r²SCAN run on alpha-Al₂O₃ (R3̄c), manganese-for-aluminum substitution (Mn_Al), in its lowest form at each charge (remark: the supercell may bias an open shell's anisotropy; not checked against measurements) finished: ∂E^f/∂ε_biax, (001) plane, tensile ε > 0, q = +1, E_F = VBM = 46 meV/%, first derivative of the defect formation energy with respect to tensile strain, [100] uniaxial stress, q = +1, Fermi level pinned at the top of the valence band = 16 meV/%
DD-r2SCAN run on β-Si3N4 (P63/m), C on N's site next to P on Si's site, in its lowest form at each charge (remark: the supercell may bias an open shell's anisotropy; not checked against measurements) finished: ∂E^f/∂ε_biax, (001) plane, tensile ε > 0, q = +1, E_F = VBM = -123 meV/%, minimum ∂E_form/∂ε over orientations, uniaxial tension along [100] with lateral relaxation, charge state +1, Fermi level at E_v = -51 meV/%, maximum strain derivative of the defect formation energy over orientations, uniaxial tension along [100], charge state +1, Fermi level at the VBM = -27 meV/%
DD-r2SCAN run on m-ZrO₂, complex formed by a carbon-for-oxygen substitution and a nitrogen-for-oxygen substitution (C_O–N_O), in its lowest form at each charge (remark: the supercell may bias an open shell's anisotropy; not checked against measurements) finished: ∂E^f/∂ε_biax, (001) plane, tensile ε > 0, q = +2, E_F = VBM = -40 meV/%, first derivative of the defect formation energy with respect to tensile strain, [100] uniaxial stress, q = +2, Fermi level pinned at the top of the valence band = 15 meV/%
DD-r2SCAN run on HfZrO4 (Pc), Al on Hf's site next to a vacancy of O, an ordered alloy, in its lowest form at each charge (remark: the supercell may bias an open shell's anisotropy; not checked against measurements) finished: strain derivative of the formation energy in charge state 0 under tensile biaxial strain in the (001) plane = 82 meV/%, slope of defect formation energy vs. axial tensile strain, uniaxial stress in the [100] direction, q = 0 = 8 meV/%